crystal; symmetry; method; result; lab value
BaSbF; I4/mmm; r2SCAN+rVV10; "ρ 5.44 g/cm³; atomisation energy per atom 4.46 eV atom⁻¹; electronic density of states at the Fermi level N(EF) 0.217 per eV per atom"; -
cadmium aluminum oxide (CdAl2O4); I-4; DFT-r2SCAN; "ρ 4.10 g/cm³; decomposition energy (negative if stable) 62 meV per atom; atomisation energy per atom 5.46 eV atom⁻¹"; -
monoclinic niobium(IV) telluride; -; DFT-r2SCAN; "ρ 6.97 g/cm³; decomposition energy (negative if stable) 7 meV per atom; atomisation energy per atom 4.19 eV atom⁻¹; electronic density of states at the Fermi level N(EF) 0.39 per eV per atom"; density 7.6 g/cm³
ThMgAsN; P4/nmm; DFT-r2SCAN; "ρ 7.11 g/cm³; decomposition energy (negative if stable) -68 meV per atom; atomisation energy per atom 5.32 eV atom⁻¹"; -
La3MnBi5; P6_3/mcm; r2SCAN+rVV10; "ρ 9.41 g/cm³; decomposition energy (negative if stable) 34 meV per atom; atomisation energy per atom 4.06 eV atom⁻¹; electronic density of states at the Fermi level N(EF) 0.39 per eV per atom"; -
LiTlO2; I4_1/amd; DFT-r2SCAN; "ρ 8.46 g/cm³; decomposition energy (negative if stable) 33 meV per atom; atomisation energy per atom 3.57 eV atom⁻¹"; -
Ba2PdCd; Amm2; DFT-PBE; "ρ 5.60 g/cm³; decomposition energy (negative if stable) 22 meV per atom; atomisation energy per atom 2.49 eV atom⁻¹; electronic density of states at the Fermi level N(EF) 0.78 per eV per atom"; -
ThRuSn; P4/nmm; DFT-r2SCAN; "ρ 10.25 g/cm³; decomposition energy (negative if stable) 85 meV per atom; atomisation energy per atom 5.76 eV atom⁻¹; electronic density of states at the Fermi level N(EF) 0.33 per eV per atom"; -
Sc2InC; R-3m; DFT-r2SCAN; "ρ 4.86 g/cm³; atomisation energy per atom 5.20 eV atom⁻¹; electronic density of states at the Fermi level N(EF) 0.275 per eV per atom"; -
MgTiTeO6; P312; DFT-r2SCAN; "ρ 4.88 g/cm³; decomposition energy (negative if stable) 56 meV per atom; atomisation energy per atom 5.11 eV atom⁻¹"; -
MgCdCl4; R-3m; optB86b-vdW; "ρ 3.26 g/cm³; decomposition energy (negative if stable) 9 meV per atom"; -
ZrAl2; Fd-3m; DFT-r2SCAN; "ρ 4.57 g/cm³; decomposition energy (negative if stable) -52 meV per atom; atomisation energy per atom 4.90 eV atom⁻¹; electronic density of states at the Fermi level N(EF) 0.21 per eV per atom"; ZrAl2 (P63/mmc): density 4.561 g/cm³ (X-ray density)
CsAg2PS4; C2; r2SCAN+rVV10; "ρ 4.26 g/cm³; decomposition energy (negative if stable) 9 meV per atom; atomisation energy per atom 3.45 eV atom⁻¹"; -
α-distrontium diphosphate; -; DFT-r2SCAN; "ρ 3.65 g/cm³; decomposition energy (negative if stable) -23 meV per atom; atomisation energy per atom 5.77 eV atom⁻¹"; Sr2P2O7 (α, Pna21): density 3.65 g/cm³ (X-ray)
Sc3In3SnSe7; R3; r2SCAN+rVV10; "ρ 5.38 g/cm³; decomposition energy (negative if stable) 136 meV per atom; atomisation energy per atom 4.23 eV atom⁻¹"; -
OsRhAl2; Fm-3m; DFT-r2SCAN; "ρ 10.82 g/cm³; atomisation energy per atom 6.02 eV atom⁻¹; electronic density of states at the Fermi level N(EF) 0.244 per eV per atom"; -